DFT results

1. Mg3Pd4Ga2 (P-3m1, #164), (0001)-plane biaxial strain: +1.2%: r²SCAN relative change in the (0001) interplanar spacing -0.890 %
2. V3Se4Te2 (P3m1, #156), ISPIN = 1: r2SCAN+D3(BJ) mean density of states in a window of roughly ±0.4 eV centred on EF 0.841 states/eV per atom
3. CsRbPdC2 (P3m1): LDA calculated band gap Eg 1.66 eV
4. CuAl2S3I (Cm, #8): HSE calculated band gap Eg 2.80 eV
5. NiAg5In4 (C2/m, #12), (001)-plane biaxial strain: +2.4%: r²SCAN mean density of states in a window of roughly ±0.2 eV centred on EF 0.424 states/eV per atom, mean in-plane stress (negative in compression) 2.089 GPa
6. Rb5AgAs2 (R-3m, #166): HSE E_f -0.35 eV atom⁻¹
7. rhombohedral arsenic, +2% strain along [1-100], no Poisson relaxation: r2SCAN+D3(BJ) (remark: without LO-TO splitting) maximum zone-center phonon frequency (no LO-TO splitting) 257 cm⁻¹; vs measured: unstrained As (R-3m): highest zone-centre phonon = 257 cm⁻¹ (A1g mode, crystalline As, Raman spectroscopy)
8. Ti6PdSn (P3): GGA-PBEsol (remark: doubtful: the average over energy may be far from the value at the Fermi level itself, and can even change the other way) mean density of states in a window of roughly ±0.4 eV centred on EF 1.147 states/eV per atom
9. Sr4Sn3O10 (I4/mmm, #139), (100)-plane biaxial strain: +0.8%: r²SCAN calculated Eg^dir 2.965 eV
10. Cd2Zn3S3Te2 (R3m, #160): GGA-PBEsol harmonic mean of the directional hole effective masses 0.210 m_0
11. Pt5NiAu4 (P4/mmm, #123): PET-OMat-S (machine-learned potential) E_f 0.03 eV atom⁻¹
12. PbHg3Te4 (I-42m, #121): r²SCAN (remark: doubtful) average high-frequency dielectric constant 11.12, orientationally averaged refractive index in the long-wavelength limit 3.334